DFT results

Q: What does PBE give for BaHf₃O₆ (barium hafnium oxide) [R3m, No. 160]?
A: The calculated band gap is 0.00 eV.